Calculated properties

Co3PtN (Pm-3m) by r2SCAN, from the Fermi surface -> directionally averaged Drude plasma energy 3.58 eV
Zr2HCl4 (Pm) by r2SCAN, from the Fermi surface -> directionally averaged Drude plasma energy 1.68 eV
LuHf2Ru3Si3 (Ima2) by r2SCAN+rVV10, from the Fermi surface -> directionally averaged Drude plasma energy 2.71 eV
CsTi2Cu2As3 (P-4m2) by r2SCAN, from the Fermi surface -> directionally averaged Drude plasma energy 1.99 eV
FeNiPt2 (P4/mmm) by r2SCAN, from the Fermi surface -> directionally averaged Drude plasma energy 6.25 eV
Sr2SnN (Cmcm) by r2SCAN, from the Fermi surface -> directionally averaged Drude plasma energy 3.61 eV
RhGa3 (P42/mnm) by r2SCAN+D4, from the Fermi surface -> directionally averaged Drude plasma energy 1.76 eV
Sc5Pt2 (Ibam) by r2SCAN, from the Fermi surface -> directionally averaged Drude plasma energy 1.95 eV
Ti2NbAu (P42/mmc) by r2SCAN+rVV10, from the Fermi surface -> directionally averaged Drude plasma energy 3.12 eV
RhTa2Se5 (Cmcm) by PBE, from the Fermi surface -> directionally averaged Drude plasma energy 1.08 eV
NaSrPt2 (P-6m2) by r2SCAN+rVV10, from the Fermi surface -> directionally averaged Drude plasma energy 4.70 eV
Li2RuSi (P4/nmm) by r2SCAN, from the Fermi surface -> directionally averaged Drude plasma energy 3.24 eV
ZrMoP (P-62m) by PBE, from the Fermi surface -> directionally averaged Drude plasma energy 2.18 eV
TaNb4Te4 (I4/m) by r2SCAN, from the Fermi surface -> directionally averaged Drude plasma energy 1.30 eV
TiNiP (Pnma) by r2SCAN, from the Fermi surface -> directionally averaged Drude plasma energy 2.21 eV
Lu2Ni2Al (Immm) by r2SCAN, from the Fermi surface -> directionally averaged Drude plasma energy 4.29 eV
Ti2Al (I4/mmm) by r2SCAN, from the Fermi surface -> directionally averaged Drude plasma energy 3.63 eV
Sc6ReSb2 (P-62m) by PBE, from the Fermi surface -> directionally averaged Drude plasma energy 1.64 eV